Relaxed structures from a DFT study of interstitial H near the interface of amorphous Al2O3 on amorphous Si3N4

They can include metastable forms and reference structures, such as a clean host or a free molecule. Learned potentials proposed many of the starting structures, and made any amorphous part.

A periodic cell (Al52HN72O78Si54, net moment 1 μB), relaxed in r2SCAN:
257
Lattice="11 0 0 0 11 0 0 0 22.616" pbc="T T T"
Si 0.878 6.193 0.142
Si 5.842 1.08 0.205
N 6.685 2.596 0.202
O 0.131 4.733 0.232
N 4.564 4.836 0.223
N 10.732 1.91 0.401
N 0.122 10.232 0.432
O 0.036 7.531 0.523
Si 10.132 8.881 0.702
Al 1.998 9.875 0.747
N 2.279 3.207 0.772
Al 8.737 2.369 0.911
Si 3.132 1.728 1.02
Si 5.723 3.82 0.985
O 8.559 0.551 1.098
Si 3.173 4.603 1.224
N 2.214 6.017 1.165
N 1.975 0.592 1.377
Si 3.323 7.295 1.391
N 6.858 9.123 1.375
Si 0.291 0.649 1.501
N 8.759 6.034 1.625
N 5.99 0.544 1.827
N 2.499 8.662 2.015
Si 7.459 10.691 1.983
N 9.478 8.99 2.245
H 4.835 2.438 2.26
N 6.418 4.625 2.352
N 4.69 6.967 2.397
Si 5.869 8.294 2.529
N 4.014 1.854 2.604
Si 8.132 4.731 2.613
Si 8.672 7.463 2.603
N 8.816 3.146 2.657
N 3.672 4.462 2.962
Si 4.836 0.274 3.113
N 10.919 0.301 3.136
Si 5.1 5.441 3.172
N 4.844 9.498 3.209
N 7.111 7.441 3.342
Si 3.183 9.219 3.474
Si 9.678 10.123 3.572
N 8.069 10.78 3.628
Si 3.301 2.983 3.779
N 2.904 10.93 3.882
Si 1.339 0.804 4.03
N 1.662 2.483 3.971
N 9.552 7.205 4.002
N 0.387 4.91 4.118
Si 8.839 3.107 4.412
N 8.43 4.973 4.419
N 5.597 0.731 4.553
Si 10.166 5.805 4.667
Si 7.224 6.401 4.711
N 5.682 5.626 4.797
Si 7.208 0.441 4.97
Si 0.684 3.553 4.987
N 2.71 8.778 5.118
N 10.026 9.501 5.148
N 7.659 2.204 5.281
N 4.003 2.805 5.364
N 10.211 2.789 5.487
Si 9.351 7.952 5.541
Si 2.735 10.477 5.6
N 1.176 0.211 5.652
Si 4.889 1.404 5.91
N 7.649 7.466 5.973
N 10.255 6.665 6.197
N 7.197 10.311 6.333
Si 10.872 10.413 6.342
Si 5.181 5.531 6.426
N 1.476 3.712 6.523
Si 2.924 7.817 6.485
N 3.813 0.286 6.622
Si 3.147 3.448 6.718
N 4.614 7.245 6.702
Si 7.173 2.92 6.803
N 9.732 0.504 7.031
N 3.767 4.962 7.064
Si 7.19 8.66 7.068
N 6.042 1.658 7.189
Si 10.021 2.167 7.168
N 1.824 6.724 7.247
N 6.27 4.393 7.263
Si 8.352 10.696 7.541
Si 0.142 6.495 7.575
N 0.437 9.427 7.617
N 8.768 9.006 7.687
N 8.613 2.889 7.82
N 3.173 8.984 7.824
N 3.486 2.526 8.135
Si 3.52 0.833 8.226
Si 0.853 3.918 8.153
Si 4.548 8.003 8.228
Si 2.914 5.837 8.264
N 0.236 2.37 8.479
N 10.671 5.066 8.483
N 6.176 8.424 8.545
Si 10.149 8.865 8.617
Si 1.814 9.65 8.629
N 2.037 0.319 8.818
Si 6.259 1.13 8.832
N 7.611 0.065 9.046
Si 6.034 4.08 9.044
N 10.657 7.368 8.965
N 2.131 4.59 9.082
N 4.765 0.488 9.376
N 3.81 6.891 9.385
Si 8.29 3.261 9.484
N 6.698 2.566 9.584
Si 3.254 3.427 9.607
N 7.505 4.832 9.58
Si 1.174 1.53 9.687
N 4.657 4.316 10.008
Si 10.572 6.044 9.961
N 9.915 9.801 9.972
Si 6.189 8.45 10.284
N 1.599 9.146 10.264
Si 8.382 10.342 10.432
N 2.326 2.446 10.636
Al 3.065 8.126 10.701
N 9.351 3.09 10.824
O 6.287 6.76 10.842
N 4.697 9.114 10.837
Si 7.661 5.761 10.904
O 9.21 6.213 10.935
Si 4.581 10.857 10.949
N 0.27 0.835 10.986
Si 0.296 10.044 10.961
Al 4.566 5.812 11.054
O 0.72 5.939 11.065
N 7.473 9.059 11.192
Si 9.84 1.613 11.568
N 8.648 0.451 11.666
O 3.249 0.11 11.933
O 3.431 6.916 11.951
N 5.675 0.455 12.122
Al 2.645 1.764 12.318
Al 9.22 4.019 12.434
O 7.658 4.99 12.437
O 10.979 9.575 12.429
O 4.965 5.175 12.793
Al 0.939 5.822 12.768
Al 7.352 0.332 12.89
Al 7.295 8.481 12.976
O 3.98 2.786 13.066
O 9.819 2.344 13.187
O 1.984 4.463 13.348
O 10.558 4.736 13.262
Al 5.348 1.79 13.427
Al 4.738 10.269 13.406
Al 4.29 7.288 13.48
O 6.15 7.262 13.472
O 1.426 1.722 13.712
O 1.15 7.216 13.704
Al 9.926 9.74 13.721
Al 6.486 5.507 13.812
O 8.87 8.284 13.799
O 7.084 1.81 13.914
Al 0.624 3.384 13.917
Al 3.68 4.418 13.933
O 3.917 8.893 13.926
O 6.61 9.871 13.89
O 8.736 10.931 14.249
O 4.476 0.626 14.483
Al 8.801 1.733 14.847
O 3.81 6.183 14.768
O 0.269 9.884 14.89
Al 0.88 8.221 15.014
Al 0.991 0.554 15.053
O 5.951 4.291 15.133
O 7.867 5.98 15.059
Al 8.813 7.432 15.398
O 8.75 3.442 15.493
O 3.388 3.69 15.645
Al 7.463 10.285 15.561
O 10.496 1.276 15.71
O 0.55 3.585 15.69
O 10.527 7.413 15.947
O 2.333 0.147 16.105
Al 4.249 0.288 16.203
Al 7.46 4.588 16.174
Al 3.095 6.783 16.228
O 2.192 8.301 16.189
O 8.1 8.788 16.321
O 8.157 0.889 16.431
O 6.021 10.721 16.434
Al 4.95 3.485 16.506
O 1.754 5.698 16.59
Al 10.066 3.593 16.663
Al 1.98 3.943 16.685
O 4.862 1.785 16.906
Al 0.171 6.316 17.181
Al 6.608 1.34 17.299
O 6.794 3.225 17.348
O 9.79 5.212 17.338
Al 2.33 9.733 17.262
Al 9.91 0.827 17.359
O 6.787 5.706 17.506
O 4.148 6.861 17.622
O 3.978 10.131 17.591
O 9.583 2.501 17.975
O 9.573 10.199 18.038
O 4.52 4.193 18.082
Al 5.85 7.005 18.177
Al 8.21 8.974 18.215
O 1.505 3.425 18.303
O 6.365 8.638 18.284
O 0.489 0.814 18.351
O 1.347 9.275 18.602
Al 5.415 10.119 18.63
O 6.696 0.41 18.841
Al 6.29 4.402 18.758
O 0.8 6.456 18.806
O 8.977 7.46 18.793
Al 3.68 6.212 19.261
Al 10.979 10.293 19.268
Al 1.472 1.924 19.412
Al 9.213 5.78 19.351
Al 9.178 3.165 19.541
O 7.926 4.502 19.541
Al 4.013 3.377 19.642
O 3.263 1.791 19.692
O 5.403 6.138 19.748
O 10.352 4.461 19.758
Al 1.097 4.819 19.921
Al 1.283 7.827 19.864
O 2.94 4.802 19.975
O 3.101 7.708 19.983
O 8.019 9.468 20.063
O 5.688 3.446 20.182
O 4.516 10.164 20.159
Al 7.885 0.323 20.297
O 9.781 0.29 20.43
O 8.075 2.123 20.394
O 10.873 8.807 20.408
Al 9.223 8.19 20.578
O 1.403 0.525 20.701
Al 3.316 0.333 20.935
O 1.045 3.137 20.911
O 9.181 6.469 21.057
O 1.144 6.327 21.155
Al 4.117 8.682 21.167
Al 7.184 3.529 21.268
O 5.927 8.081 21.417
Al 10.923 0.514 21.683
O 6.73 0.019 21.785
Al 5.416 6.284 21.836
O 2.872 9.752 21.883
O 6.912 5.318 21.981
Al 7.057 9.209 22.163
O 8.81 3.759 22.281
O 8.865 8.768 22.272
N 4.184 1.19 22.4
Al 8.641 5.519 22.465
O 3.962 7.449 22.496
Si 0.77 3.25 22.559

A periodic cell (Al52HN72O78Si54, charge +1), relaxed in r2SCAN:
257
Lattice="11 0 0 0 11 0 0 0 22.616" pbc="T T T"
Si 0.835 6.184 0.13
Si 5.773 0.973 0.204
O 0.058 4.739 0.236
N 10.677 1.88 0.407
N 6.536 2.512 0.384
N 0.148 10.221 0.445
O 0.007 7.511 0.549
N 4.444 4.33 0.601
Si 10.139 8.882 0.716
Al 2.028 9.876 0.762
N 2.119 3.184 0.883
Si 3.119 1.76 1.049
Al 8.708 2.31 0.97
O 8.524 0.494 1.082
N 2.212 6.024 1.12
Si 3.403 7.244 1.306
N 6.892 9.031 1.35
N 1.998 0.588 1.426
Si 0.303 0.642 1.509
Si 5.544 3.347 1.508
Si 2.956 4.552 1.465
N 8.659 5.977 1.647
N 5.957 0.391 1.794
N 2.622 8.636 1.953
Si 7.465 10.606 1.989
N 9.468 8.974 2.248
N 4.744 6.903 2.329
N 4.22 2.09 2.444
N 6.328 4.433 2.546
Si 5.901 8.245 2.53
Si 8.664 7.427 2.606
N 8.8 3.099 2.686
Si 8.074 4.665 2.654
Si 4.857 0.265 3.114
N 10.941 0.285 3.139
N 3.572 4.554 3.121
Si 5.068 5.449 3.248
N 4.92 9.446 3.258
N 7.121 7.4 3.367
Si 3.264 9.177 3.455
Si 9.694 10.105 3.578
N 8.081 10.755 3.623
Si 3.394 2.968 3.784
N 3.009 10.936 3.832
Si 1.397 0.782 3.997
N 1.747 2.45 3.963
N 9.586 7.173 3.978
N 0.389 4.853 4.068
Si 8.874 3.08 4.439
N 8.436 4.946 4.437
N 5.632 0.742 4.536
Si 10.192 5.769 4.645
Si 7.243 6.384 4.746
N 5.683 5.664 4.839
Si 7.236 0.426 4.975
Si 0.735 3.524 4.971
N 2.752 8.765 5.09
N 10.055 9.476 5.142
N 7.699 2.178 5.301
N 4.069 2.8 5.371
N 10.259 2.766 5.486
Si 9.393 7.921 5.521
N 1.233 0.159 5.603
Si 2.803 10.46 5.582
Si 4.938 1.397 5.916
N 7.697 7.456 5.986
N 10.303 6.635 6.17
N 7.227 10.304 6.336
Si 10.914 10.395 6.327
N 1.517 3.704 6.507
Si 5.205 5.538 6.465
Si 2.951 7.812 6.479
N 3.855 0.281 6.614
Si 3.188 3.444 6.718
N 4.636 7.247 6.717
Si 7.205 2.911 6.816
N 9.774 0.491 7.016
N 3.792 4.958 7.08
Si 7.224 8.654 7.078
N 6.077 1.647 7.196
Si 10.055 2.153 7.173
N 1.851 6.719 7.239
N 6.297 4.385 7.272
Si 8.389 10.692 7.543
Si 0.169 6.483 7.566
N 0.464 9.419 7.612
N 8.792 9.006 7.701
N 8.647 2.879 7.824
N 3.191 8.99 7.809
N 3.516 2.519 8.133
Si 0.883 3.911 8.143
Si 3.547 0.826 8.223
Si 4.565 8.012 8.235
Si 2.933 5.837 8.271
N 0.27 2.362 8.473
N 10.697 5.056 8.472
N 6.196 8.428 8.548
Si 10.176 8.86 8.621
Si 1.835 9.648 8.626
N 2.062 0.316 8.812
Si 6.289 1.122 8.84
N 10.68 7.356 8.953
N 7.648 0.068 9.05
Si 6.057 4.074 9.055
N 2.153 4.583 9.081
N 4.79 0.479 9.374
N 3.824 6.897 9.389
Si 8.315 3.256 9.488
N 6.723 2.561 9.588
Si 3.278 3.421 9.609
N 7.528 4.827 9.584
Si 1.199 1.524 9.688
N 4.677 4.315 10.011
Si 10.592 6.034 9.953
N 9.941 9.79 9.981
Si 6.205 8.45 10.287
N 1.62 9.145 10.262
Si 8.408 10.335 10.439
N 2.353 2.436 10.636
Al 3.081 8.124 10.706
N 9.37 3.082 10.83
O 6.303 6.759 10.844
N 4.712 9.114 10.844
Si 7.679 5.764 10.903
O 9.23 6.207 10.931
Si 4.596 10.859 10.949
N 0.293 0.832 10.991
Si 0.32 10.039 10.969
Al 4.581 5.809 11.062
O 0.734 5.926 11.065
N 7.484 9.062 11.197
Si 9.859 1.608 11.579
N 8.677 0.432 11.688
O 3.266 0.102 11.953
O 3.443 6.915 11.956
N 5.683 0.468 12.12
Al 2.637 1.76 12.329
Al 9.224 4.021 12.431
O 7.665 4.997 12.438
O 0.005 9.574 12.441
O 4.968 5.159 12.796
Al 0.931 5.818 12.771
Al 7.354 0.338 12.893
Al 7.279 8.49 12.978
O 3.967 2.785 13.081
O 9.821 2.349 13.201
O 10.547 4.744 13.275
Al 5.349 1.801 13.423
O 1.969 4.459 13.365
Al 4.711 10.285 13.395
Al 4.284 7.303 13.487
O 6.14 7.263 13.476
O 1.411 1.725 13.725
O 1.146 7.21 13.712
Al 9.909 9.759 13.7
Al 6.479 5.506 13.808
O 8.858 8.296 13.797
O 7.083 1.823 13.914
Al 0.602 3.388 13.936
Al 3.668 4.419 13.933
O 3.91 8.904 13.943
O 6.597 9.88 13.897
O 8.722 10.94 14.265
O 4.481 0.636 14.489
O 3.801 6.183 14.763
Al 8.784 1.742 14.853
O 0.233 9.893 14.9
Al 0.843 8.228 15.004
Al 0.958 0.562 15.06
O 5.934 4.286 15.143
O 7.847 5.983 15.069
Al 8.791 7.441 15.389
O 8.727 3.443 15.528
Al 7.441 10.288 15.564
O 10.47 1.293 15.736
O 0.514 3.59 15.718
O 3.363 3.7 15.664
O 10.499 7.406 15.947
O 2.305 0.161 16.106
Al 4.219 0.292 16.197
Al 7.438 4.591 16.18
Al 3.059 6.789 16.203
O 2.155 8.303 16.18
O 8.076 8.787 16.329
O 8.131 0.896 16.439
Al 4.928 3.487 16.506
O 6.002 10.718 16.467
O 1.73 5.703 16.6
Al 10.033 3.581 16.709
Al 1.948 3.951 16.692
O 4.832 1.787 16.922
Al 0.142 6.314 17.18
Al 2.296 9.734 17.242
Al 6.586 1.346 17.299
Al 9.868 0.838 17.373
O 6.763 3.222 17.373
O 9.77 5.206 17.386
O 6.754 5.7 17.512
O 4.115 6.857 17.605
O 3.948 10.108 17.561
O 9.525 2.497 18.037
O 9.549 10.204 18.044
O 4.507 4.211 18.093
Al 5.819 7.022 18.116
Al 8.197 8.973 18.218
O 1.482 3.458 18.338
O 6.349 8.643 18.291
O 0.46 0.828 18.358
O 1.313 9.279 18.587
Al 5.395 10.137 18.581
O 6.676 0.427 18.848
Al 6.276 4.384 18.773
O 0.772 6.443 18.812
O 8.969 7.464 18.813
Al 3.636 6.215 19.238
Al 10.954 10.303 19.258
Al 1.422 1.928 19.426
Al 9.184 5.769 19.354
O 7.88 4.524 19.549
Al 9.083 3.168 19.607
Al 3.953 3.373 19.594
O 3.214 1.792 19.678
O 5.373 6.213 19.741
O 10.301 4.443 19.823
Al 1.25 7.836 19.842
Al 1.06 4.809 19.924
O 2.93 4.812 20.013
O 3.064 7.717 19.959
O 8.022 9.483 20.076
O 4.459 10.194 20.106
Al 7.852 0.345 20.29
O 5.592 3.502 20.258
O 9.744 0.338 20.423
O 10.861 8.823 20.414
O 7.96 2.148 20.491
Al 9.217 8.187 20.578
O 1.372 0.511 20.714
Al 3.273 0.338 20.914
O 1.029 3.133 20.947
O 9.1 6.468 21.084
Al 4.094 8.708 21.099
O 1.108 6.329 21.153
O 5.943 8.245 21.31
Al 7.016 3.505 21.446
Al 5.597 6.524 21.576
Al 10.884 0.49 21.69
O 6.687 0.009 21.765
O 2.886 9.719 21.893
O 6.792 5.355 21.99
Al 7.111 9.255 22.143
H 4.284 3.98 22.28
O 8.891 8.797 22.265
N 4.124 1.2 22.382
O 8.653 3.733 22.38
O 4.078 7.28 22.382
Al 8.546 5.504 22.49
Si 0.685 3.242 22.58

A periodic cell (Al52HN72O78Si54, charge +1), relaxed in r2SCAN:
257
Lattice="11 0 0 0 11 0 0 0 22.616" pbc="T T T"
Si 0.878 6.19 0.144
Si 5.925 1.126 0.249
N 6.579 2.686 0.197
O 0.104 4.731 0.224
N 4.515 4.817 0.259
N 10.754 1.904 0.412
N 0.146 10.219 0.436
O 0.025 7.519 0.506
Si 10.142 8.878 0.713
N 2.276 3.229 0.789
Si 5.997 4.205 0.761
Al 2.019 9.868 0.762
Al 8.851 2.36 0.97
O 8.559 0.57 1.082
Si 3.127 1.781 1.157
N 2.197 6.028 1.18
N 2.003 0.589 1.321
Si 3.148 4.623 1.294
Si 3.313 7.306 1.407
N 6.893 9.117 1.375
Si 0.33 0.636 1.513
N 8.781 6.029 1.652
N 6.014 0.523 1.8
N 2.491 8.664 2.03
Si 7.486 10.678 1.989
N 6.435 4.65 2.338
N 9.497 8.996 2.254
N 4.703 6.976 2.374
Si 5.867 8.32 2.529
N 4.056 1.893 2.562
Si 8.671 7.478 2.62
N 8.849 3.155 2.676
Si 8.156 4.735 2.66
N 3.675 4.489 2.979
N 10.947 0.31 3.141
Si 4.845 0.366 3.086
Si 5.105 5.448 3.177
N 4.841 9.547 3.159
N 7.106 7.458 3.344
Si 3.194 9.257 3.479
Si 9.704 10.129 3.587
N 8.094 10.789 3.624
Si 3.381 2.953 3.745
N 2.892 10.948 3.894
N 1.7 2.502 3.973
N 9.532 7.216 4.027
Si 1.353 0.835 4.069
N 0.387 4.923 4.114
Si 8.87 3.104 4.439
N 8.435 4.974 4.436
N 5.617 0.73 4.548
Si 10.181 5.824 4.682
Si 7.233 6.42 4.719
N 5.695 5.632 4.792
Si 7.222 0.442 4.972
Si 0.719 3.57 4.982
N 2.736 8.788 5.119
N 10.047 9.507 5.156
N 7.684 2.2 5.285
N 4.038 2.804 5.359
N 10.245 2.792 5.49
Si 9.351 7.968 5.574
Si 2.746 10.485 5.607
N 1.188 0.228 5.68
Si 4.911 1.402 5.91
N 7.649 7.471 5.987
N 10.269 6.678 6.208
N 7.213 10.312 6.333
Si 5.198 5.532 6.427
Si 10.888 10.418 6.359
N 1.501 3.723 6.52
Si 2.943 7.821 6.486
N 3.835 0.285 6.623
Si 3.173 3.448 6.707
N 4.634 7.247 6.705
Si 7.191 2.919 6.806
N 9.746 0.509 7.038
N 3.785 4.963 7.065
Si 7.193 8.666 7.08
N 6.064 1.653 7.189
Si 10.044 2.17 7.174
N 1.841 6.727 7.249
N 6.288 4.392 7.26
Si 8.368 10.698 7.541
Si 0.161 6.497 7.583
N 0.45 9.425 7.627
N 8.788 9.003 7.675
N 8.634 2.894 7.818
N 3.189 8.984 7.829
N 3.504 2.526 8.131
Si 0.877 3.92 8.149
Si 3.535 0.834 8.224
Si 4.562 8.001 8.233
Si 2.931 5.835 8.264
N 0.259 2.371 8.477
N 10.691 5.064 8.481
N 6.188 8.43 8.556
Si 10.161 8.861 8.625
Si 1.83 9.647 8.635
N 2.055 0.316 8.82
Si 6.276 1.129 8.832
N 7.624 0.058 9.048
Si 6.048 4.079 9.043
N 10.665 7.363 8.975
N 2.15 4.59 9.085
N 4.78 0.486 9.375
N 3.825 6.889 9.391
Si 8.306 3.264 9.48
N 6.716 2.566 9.581
Si 3.272 3.424 9.605
N 7.517 4.835 9.579
Si 1.19 1.528 9.684
N 4.673 4.313 10.011
Si 10.588 6.033 9.962
N 9.923 9.792 9.982
Si 6.198 8.45 10.295
N 1.612 9.145 10.27
Si 8.393 10.341 10.438
N 2.346 2.437 10.634
Al 3.074 8.12 10.705
N 9.365 3.09 10.82
Si 7.669 5.759 10.906
O 6.298 6.761 10.853
N 4.706 9.112 10.854
Si 4.593 10.856 10.943
N 0.283 0.833 10.983
O 9.228 6.182 10.95
Si 0.308 10.042 10.965
Al 4.575 5.81 11.054
O 0.736 5.931 11.066
N 7.479 9.063 11.204
Si 9.852 1.614 11.564
N 8.66 0.452 11.672
O 3.268 0.095 11.956
O 3.442 6.913 11.96
N 5.684 0.454 12.117
Al 2.646 1.755 12.316
Al 9.228 4.035 12.415
O 7.657 4.99 12.443
O 0.002 9.584 12.441
O 4.966 5.159 12.8
Al 0.939 5.814 12.768
Al 7.355 0.318 12.885
Al 7.286 8.477 12.981
O 3.981 2.773 13.07
O 9.835 2.349 13.188
O 1.975 4.447 13.345
O 10.553 4.743 13.27
Al 5.356 1.782 13.415
Al 4.703 10.271 13.382
Al 4.285 7.29 13.495
O 6.145 7.255 13.486
O 1.426 1.709 13.71
O 1.159 7.203 13.713
Al 9.926 9.73 13.715
Al 6.481 5.5 13.812
O 8.867 8.275 13.801
O 7.089 1.8 13.915
Al 0.604 3.368 13.901
Al 3.669 4.407 13.914
O 6.603 9.867 13.898
O 3.911 8.893 13.952
O 8.736 10.918 14.249
O 4.495 0.619 14.489
Al 8.796 1.723 14.827
O 3.815 6.17 14.782
O 0.257 9.866 14.908
Al 0.984 0.54 15.039
Al 0.875 8.205 15.017
O 7.855 5.976 15.083
O 5.96 4.279 15.151
Al 8.809 7.426 15.393
O 8.744 3.43 15.491
O 3.381 3.667 15.633
Al 7.45 10.265 15.555
O 10.493 1.268 15.708
O 0.538 3.58 15.683
O 10.52 7.389 15.953
O 2.323 0.14 16.1
Al 4.239 0.269 16.196
Al 7.467 4.576 16.176
Al 3.097 6.767 16.24
O 2.182 8.277 16.202
O 8.094 8.773 16.331
O 8.151 0.87 16.422
Al 4.945 3.457 16.465
O 6.016 10.678 16.48
Al 10.059 3.573 16.649
O 1.756 5.677 16.599
Al 1.972 3.924 16.663
O 4.872 1.765 16.906
Al 0.166 6.289 17.175
Al 2.306 9.723 17.25
Al 9.895 0.806 17.342
Al 6.616 1.315 17.296
O 6.829 3.188 17.356
O 9.777 5.186 17.365
O 6.807 5.676 17.572
O 3.952 10.117 17.588
O 4.142 6.843 17.657
O 9.588 2.484 17.97
O 4.557 4.18 18.043
O 9.54 10.192 18.059
Al 5.843 6.968 18.225
Al 8.195 8.947 18.213
O 1.527 3.402 18.298
O 6.358 8.603 18.307
O 0.472 0.797 18.358
O 1.315 9.264 18.59
Al 5.419 10.109 18.578
Al 6.31 4.316 18.727
O 6.708 0.391 18.844
O 0.8 6.436 18.803
O 8.967 7.442 18.818
Al 9.18 5.753 19.347
Al 3.639 6.261 19.297
Al 10.951 10.275 19.264
Al 1.464 1.908 19.399
Al 9.205 3.133 19.533
Al 3.985 3.396 19.549
O 7.902 4.452 19.613
O 3.264 1.801 19.702
O 10.34 4.453 19.775
O 5.349 6.162 19.84
Al 1.253 7.824 19.845
Al 1.09 4.816 19.916
O 2.933 4.809 19.947
O 3.064 7.757 20.008
O 7.996 9.441 20.095
O 4.521 10.175 20.129
O 5.657 3.415 20.175
Al 7.895 0.283 20.285
O 9.791 0.263 20.45
O 8.099 2.077 20.376
O 10.854 8.784 20.411
Al 9.206 8.164 20.596
O 1.419 0.505 20.696
Al 3.3 0.319 20.888
O 1.05 3.13 20.913
O 9.088 6.432 21.073
Al 7.208 3.417 21.207
O 1.135 6.306 21.153
Al 4.133 8.713 21.17
O 5.916 8.091 21.456
Al 10.943 0.495 21.693
O 6.73 0.056 21.789
Al 5.324 6.327 21.828
H 4.299 2.292 21.914
O 2.997 9.838 21.956
O 6.836 5.252 22.199
Al 7.074 9.219 22.169
N 4.198 1.368 22.343
O 8.787 3.714 22.288
O 8.878 8.767 22.28
Al 8.729 5.474 22.518
O 3.911 7.443 22.476
Si 0.782 3.25 22.562
